{"formula": "gas-phase ion-pair formation e⁻ + BH2(vinyl) → BH2⁺ + C2H3⁻ + e⁻", "xc": "PBE0-D3(BJ)//ωB97X-D3(BJ)", "remark": "not checked against measurements", "0 K thermochemical limit for the reaction [eV]": 12.81}
{"formula": "a-InGaZnO4 (low density, 5.53 g/cc)", "case": "In atom (bonded to 5 O; 3.63 Å from the defect) at interstitial H (charge +1; as a hydroxyl; nearest metals Zn at 2.5 Å, Ga at 2.5 Å, Zn at 2.5 Å, Ga at 2.7 Å and Zn at 3.0 Å)", "xc": "LAK on r²SCAN geometries", "remark": "such values missed their lab check, which had only other elements; a learned potential made the glass", "¹¹⁵In quadrupolar coupling constant C_Q [MHz]": 515}
{"formula": "gas-phase reaction cyclo[CH(CH2CH3)CH2CH2CH2CH2] → cyclo[CH(CH2)CH2CH2CH2CH2] + CH3", "xc": "r²SCAN+rVV10//PBE0-D3(BJ)", "remark": "not checked against measurements", "molar reaction enthalpy at 298 K [kJ/mol]": 337.9}
{"formula": "amorphous indium gallium zinc oxide with an atomic ratio of In:Ga:Zn = 1:3:2", "case": "In atom (bonded to 6 O at 2.11 to 2.41 Å), defect-free, quenched sample 5", "xc": "r²SCAN with semicore states", "remark": "such values missed their lab check, which had only other elements; a learned potential made the glass", "¹¹⁵In quadrupolar coupling constant C_Q [MHz]": 236}